Pd₂PtSe₃Te₃(11-20) slab [#156], 7.8 Å slab by DFT-r2SCAN => work function φ 4.91 eV
O₇WY₃ [#20], S dopant on an O site (site 2 of 5), 1 out of 28 by BEEF-vdW => DOS near E_F (about ±0.4 eV) 0.069 states/eV per atom
PdRu₅Zr₆(001) slab [#71], 13.8 Å slab by WC (remark: doubtful: it includes the strain energy of another functional's geometry) => specific surface energy 2.28 J m-2
monoclinic InO₄V [#12] by GW (G₀W₀@r2SCAN) => calculated maximum gap around the Fermi energy 5.211 eV, calculated E_LUMO − E_HOMO 5.211 eV
Ba₈Bi₅Se [#82], neutral vacancy on the Ba sublattice (9-fold site), periodic cell with 28 atoms by DFT (LDA) => DOS near E_F (about ±0.4 eV) 0.759 states/eV per atom
AgPd₄Sr [#216], Ba dopant on a Sr site, 1 out of 4 by DFT-r2SCAN => unit cell dimension a 7.652 Å, average nearest-neighbor distance at the 16-coordinate dopant site 3.248 Å, change in average atomic volume 1.317 %
IrSn₂ [#225], Zr dopant on an Ir site, 1 out of 8 by HSEsol => DOS near E_F (about ±0.4 eV) 0.313 states/eV per atom
Yb4H4BrCl3 [I4mm] by DFT-HSE06 => theoretical density 6.513 g/cm3, mean nearest-neighbour distance 2.520 Å, unit cell dimension a 5.353 Å, cell length c 15.70 Å, mean Cl–neighbor distance (13 nearest neighbors) 3.313 Å, mean Br–neighbor distance (13 nearest neighbors) 3.397 Å
Mo2Ru3Co3 [P-6m2], neutral Mo vacancy (site 1 of 2), 24-atom cell by rMS-RPBEl => DOS near E_F (about ±0.4 eV) 1.015 states/eV per atom, spin polarization near the Fermi level -17.85 %, total spin magnetic moment of the cell 11.74 μ_B, max. atomic spin moment m_s 1.445 μ_B
AsSTh(101) slab [#129], 3.6 Å slab by DFT-HSE06 => DOS near E_F (about ±0.2 eV) 0.694 states/eV per atom
Ba₃NiO₉Ru₂ [#164], neutral Ni on the Ru site, 30-atom cell, μ_i = μ_i(pure element) by DFT-PBEsol (remark: not the ground state; doubtful) => energy of formation 1.28 eV
Ga6NP5 [P3m1] by HSEsol => calculated maximum gap around the Fermi energy 0.369 eV, calculated E_LUMO − E_HOMO 0.369 eV